We ran r2SCAN+SOC on Cd2HgZnS4 (space group Pmm2) and found that its formation energy is -0.71 eV/atom.
We ran r2SCAN+rVV10 on SrPbCd2O2S2 (space group P3m1) and found that its formation energy is -1.47 eV/atom.